DFT results

low-density amorphous InGaZnO4 (5.24 g/cm³), O atom (bonded to 2 Ga and 1 Zn; 2.97 Å from the defect) at an O vacancy (charge +2; the missing O was bonded to 2 Ga and 2 Zn; nearest metals Zn at 1.8 Å, Zn at 2.5 Å, Ga at 2.5 Å, Ga at 2.6 Å and Zn at 3.5 Å); r²SCAN (remark: such values missed their lab check; a learned potential made the glass; includes a lasting rearrangement of the glass; the sign means little, as η is near 1); ¹⁷O quadrupole coupling constant (C_Q) -4.91 MHz; η (EFG) 1